Computed values

Formula, Case, Theory, Remark, "Shortest interfacial Cl-Hf bond, adsorbate Cl to substrate Hf [Å]", "Shortest interfacial H-O bond, adsorbate H to substrate O [Å]", Shortest H···Cl hydrogen-bond distance (surface O-H donor) [Å]
HCl adsorbed on bare monoclinic HfO2(001), "coverage 0.95 per nm², reacted: split into Cl (on Hf) and H (on O), 1 Cl-H bond opened", r2SCAN+rVV10, "the surface is metastable, as it has a lower form", 2.41, 0.96, 2.40